## hexagonal SrPd₆Si₄ in P6̄m2, No. 187, neutral Pd vacancy (11-fold site), 33-atom host supercell
hybrid DFT (HSE06) results
D(E) averaged from about 0.4 eV below to about 0.4 eV above E_F: 0.305 states/eV per atom